Computed values

crystal & symmetry & system & theory & remark & result \\
\hline
hydroxyl-covered (0001) face of alpha-Al$_{2}$O$_{3}$ with 15.3 bridged OH groups/nm² & - & band of the O-H stretch of hydrogen-bonded OH bonded to two Al (the 3rd highest in wavenumber of 4 such; one mode per cell) at the reacting site before the step O-H* + O-MoF5* → (O)2MoF4* + HF (earlier: MoF6 binds at O-H and loses F as HF), cell area 1.4 nm² & DFT (PBEsol) & such values missed their lab check in r2SCAN+rVV10 & harmonic frequency 3465 cm^-1 \\
SiCl2CH3(ads) → SiClCH3(ads) + Cl(ads) on the Ni(111) surface & - & - & rev-vdW-DF2 & this method missed its lab check & activation energy from the adsorbed reactant 0.01 eV \\
Si (Fd-3m) with Te on 1.85% of the Si sites (9.2×10²⁰ cm⁻³) & - & periodic array of neutral dopants, at the undoped r2SCAN lattice, no spin-orbit coupling & DFT (r2SCAN) & the same calculation in HSE06 missed its lab check & computed shift in bandgap energy from the undoped to the doped crystal (host-like band edges) -0.058 eV \\
HF-induced Si–Si bond breaking in water at a SiH(OH)-Si edge position of the H-passivated Si10 cage mimicking Si(100) & - & 3 added explicit waters, c(etchant) = 1 mol/L, along the associative path & PBE0-D3(BJ)/SMD//B3LYP-D4 & this method missed its lab check & ΔG‡(25 °C, largest rise from reactants or any earlier minimum) 72.2 kJ/mol; log10 of the Eyring rate constant per bond (s⁻¹) at 25 °C and 1 M etchant 0.1 \\
7 at.% F-doped silica glass (SiOF) modeled as Si$_{36}$F$_{8}$O$_{68}$ & - & one Ne atom, guest at the saddle point in one glass model's migration bottleneck, inside a ring with 11 Si and 11 O members, centred 2.17 Å from the nearest atom before gas insertion, tightest contact Ne to O 2.53 Å & r2SCAN+rVV10 & the glass is a bond-switching model & guest harm. vib. freq. (highest, glass fixed) 230 cm^-1; 2nd highest harmonic normal-mode frequency of the gas species with the glass network fixed 110 cm^-1 \\
amorphous Al2O3 between W(110) electrodes with 6.2 more O per nm² & - & model's 7 O atoms bonded to four Al in the amorphous Al2O3 in a stack & PBEsol on r2SCAN geometries & atoms' shifts narrowly missed their lab check; one small model of the interface; the stack has a lower, rebuilt form; the shift's zero is unsure by a few tenths of an eV & mean initial-state ΔE$_{B}$(O 1s) relative to the mean E$_{B}$ at 3–5.5 Å from the metal in amorphous Al$_{2}$O$_{3}$ 0.45 eV; minimum initial-state O 1s core-level shift relative to the mean line in amorphous Al$_{2}$O$_{3}$ 3 to 5.5 Å from the metal -0.21 eV; upper end of the range of initial-state O 1s XPS shifts relative to the mean line 3 to 5.5 Å away from the metal in amorphous Al$_{2}$O$_{3}$ 1.31 eV \\
SiH$_{3}$CH$_{3}$ adsorbed on Si-terminated t-MoSi$_{2}$(112) & - & - & r2SCAN+rVV10//rev-vdW-DF2 & the same calculation in rev-vdW-DF2 missed its lab check on binding energies & adsorption Gibbs free energy ΔG$_{ads}$(T, p) at T = 200 °C and p = 10 Pa, harmonic approximation 0.72 eV; adsorption Gibbs free energy ΔG$_{ads}$(T, p) at T = 300 °C and p = 10 Pa, harmonic approximation 0.93 eV; adsorption Gibbs free energy ΔG$_{ads}$(T, p) at T = 400 °C and p = 10 Pa, harmonic approximation 1.13 eV \\
gaseous GaMe2(GeH3) & - & - & PBE0-D3(BJ) & - & coordination bond length Ga-C, central atom to ligand 1.962 Å; coordination bond length Ga-Ge, central atom to ligand 2.436 Å; q(Ga) of the central atom, IAO 0.73 e; Bader partial charge on the Ga centre 1.07 e \\
clean Ru(0001) & - & reaction HfCp(NMe2)3 → C11H22HfN3* + H* (by C-H scission; HfCp(NMe2)3 = (cyclopentadienyl)tris(dimethylamido)hafnium) at a full inhibitor layer of trimethylamine (bound by NMe3 → C3H8N* + ½ H2; 3.2 per nm²), 1.57 nm² supercell & optB88-vdW//r2SCAN+rVV10 & not checked against measurements; an unconfirmed saddle; the inhibitors move aside, over an unknown barrier & ΔE‡ relative to the separated reactants 0.51 eV; E$_{a}$ from the adsorbed state 1.50 eV; change in transition-state energy due to the inhibitor (inhibited − uninhibited, most favorable site on each) 2.69 eV \\
monoclinic HfO$_{2}$ & - & Al replacing Hf, spin magnetic moments of 2 and 1 μB in charge states +1 and 0, respectively & DD-r2SCAN & the same atoms are lower as another defect; the host also self-traps holes; from an extrapolated curve; such barriers missed their lab check, and real ones can be far lower & classical hole capture barrier at charge 0 from the configuration coordinate diagram 0.01 eV; E$_{b}$ (Marcus), hole capture, q = 0 0.01 eV \\
Co & #225 & N–vacancy complex, ferromagnetic, N with 5 Co neighbors, vacancy formation included, N referenced to gas-phase N$_{2}$ & RPBE & not checked against measurements & heat of solution without zero-point correction 2.00 eV; dissolution energy including zero-point vibrational energy 2.02 eV \\
the reaction Rh(acac)(cod)* → Rh(cod)* + acac* on Rh(111) precovered with 0.6 acac per nm² & - & 1.57 nm² cell, acac: acetylacetonate, cod: 1,5-cyclooctadiene & harmonic transition-state theory on RPBE//rev-vdW-DF2 & DFT didn't follow the whole path; may be too fast, as any rise to the separated fragments isn't counted; the reactant is unbound in this method, so this means little & log10 of the forward rate coefficient in s⁻¹ at 200 °C 11.7; log10 of the forward rate coefficient in s⁻¹ at 300 °C 12.0; log10 of the forward rate coefficient in s⁻¹ at 400 °C 12.3 \\
gas-phase dissociative electron attachment e⁻ + SiMe3(OtBu) → SiMe2(OtBu)⁻ + CH3 & - & - & B2GP-PLYP-D3(BJ)//ωB97X-D3(BJ) & not checked against measurements & reaction threshold energy from thermochemistry at 0 K 2.98 eV \\
RuAl (110) surface, no adsorbates & - & etch step SF6(g) → F (on 1 Al) + SF5 (on 2 Ru), where the SF5 is held only through its F, with no bond from its S to the surface (SF6 breaking its S-F bond), 1.00 nm² surface cell & r2SCAN+rVV10 & r2SCAN+rVV10's magnetism here may be an artefact & ZPE(TS) − ZPE(adsorbed state) -0.13 eV; zero-point energy correction to the transition-state energy, relative to the separated reactants -0.13 eV; ZPE contribution to the adsorption energy of the unreacted adsorbed state 0 eV; ΔE$_{ZPE}$ for the reaction, from isolated reactants to product -0.15 eV \\
an adlayer of CH3 on Si-terminated Mo5Si3(110) & - & 1.01 nm² cell & r2SCAN+rVV10//rev-vdW-DF2 & not checked against measurements & integral adsorption energy per adsorbate at 10.9 nm⁻² (negative if bound) -1.70 eV \\
SiCl$_{4}$ adsorbed on the clean NiSi(010) surface, indexed in the Pnma setting with b shortest & - & non-dissociative adsorption, θ = 0.89 nm⁻² & RPA@PBEsol//r2SCAN+rVV10 & not checked against measurements; the thin slab distorts; the surface is metastable, as it has a lower form; at best metastable, as a reacted form is lower in r2SCAN+rVV10 & electronic adsorption energy ΔE$_{ads}$, exothermic negative -0.86 eV \\
clean Mo(110) & - & adsorbed product of the step TiCl4 → TiCl3* + Cl*, coverage = 0.89/nm2 & r2SCAN on r2SCAN+rVV10 geometries & the product may have lower forms & Φ (with adsorbate) 4.16 eV \\
a 6-atom Cu cluster on W(110), with half a layer of O in threefold hollows (2×1) & - & unreacted with the surface & RPBE & the same calculation in r2SCAN+rVV10 missed its lab check; a larger cell may hold a lower, longer shape; rests on an intact structure that is metastable against reacting with the surface & energy of the heaped or upright form less the flat-lying form -0.45 eV \\
OSG network (SiCOH) of composition Si$_{27}$C$_{18}$O$_{45}$H$_{54}$ with 1.5 silicon atoms per CH3 group & - & one Kr atom, site of lowest insertion energy in one supercell, nearest atom of the unperturbed glass 2.87 Å from its center, tightest contact Kr–H 2.97 Å & r2SCAN+rVV10 & not checked against measurements; the glass is a bond-switching model & solution energy (relative to the free gas, negative if bound) -0.24 eV; zero-point vibrational energy (ZPVE) correction to the solution energy 0.01 eV \\
[SnCl(OH)$_{2}$]⁻(aq) & - & TPY-3 geometry, singlet spin state & B3LYP-D4/C-PCM with 12 explicit outer waters & - & average tin–chlorine bond length 2.586 Å; average Sn–OH bond length 2.132 Å; number of hydrogen bonds accepted from the solute by outer-shell water molecules 2; hydrogen-bond number N$_{HB}$ (donor: outer waters, acceptor: solute) 4 \\
breaking of the Si-O bond in a cluster model of SiO$_{2}$, Si(OSiH$_{3}$)(OH)$_{2}$-OSiH$_{3}$, by H$_{3}$PO$_{4}$ with H$_{3}$O⁺ participation in the aqueous phase & - & with 3 extra water molecules treated explicitly, 1 mol L⁻¹ preassembled etchant, via an associative pathway & ωB97M-V/C-PCM//B3LYP-D4 & this method missed its lab check; the change with temperature is unreliable & log10(k$_{Eyring}$/s⁻¹) per bond at 80 °C with 1 mol/L pre-associated etchant 0.8; log10(k$_{Eyring}$/s⁻¹) per bond at 160 °C with 1 mol/L pre-associated etchant 0.9 \\
SiO$_{2}$ on pseudomorphic Si$_{0.75}$Ge$_{0.25}$(001) with the in-plane lattice constant of Si & - & Si dangling bond (backed by two Si and one Ge, a model of the Pb1 centre) near the interface, 1.0 Å into the Si0.75Ge0.25 from interface 1, total charge +1, reaction: Si-H → bare Si + H in a nearby bond & DFT (r2SCAN) & one path at one site in one model; the same calculation in HSE06 missed its lab check & energy of the transition state relative to the neutral passivated site alone and a hole at the valence edge of Si0.75Ge0.25 2.61 eV; energy of the final state relative to the neutral passivated site alone and a hole at the valence edge of Si0.75Ge0.25 2.04 eV \\
amorphous Si3N4 with 4.3 NH2 and 4.3 NH per nm² & - & reaction N-H* + Ru(acac)3 → N-Ru(acac)2* + Hacac (Ru(acac)3 = tris(acetylacetonato)ruthenium) at a full inhibitor layer of acetic acid (bound by AcOH + NH2* → C2H3O2* + NH3; 4.3 per nm²), less one molecule per cell,, 1.16 nm² cell & r2SCAN+rVV10 & not checked against measurements; its edge-sharing tetrahedra may be unusually reactive; one patch of a glass that a learned potential made; the slab has a lower form & ΔE$_{r}$ for non-interacting reactants going to non-interacting products 0.86 eV \\
amorphous In-Ga-Zn oxide (In:Ga:Zn = 5:1:6) & - & O atom (bonded to 2 In and 2 Zn; to 2 In and 1 Zn without the defect; 2.57 Å from the defect) at interstitial H (charge -1; as H on metal; nearest metals In at 1.9 Å, Zn at 1.9 Å, Zn at 3.0 Å, In at 3.1 Å and In at 3.3 Å) & HSE06 on r2SCAN geometries & such values missed their lab check; a learned potential made the glass; usually not the lowest form at this charge & C_Q(¹⁷O) 3.55 MHz \\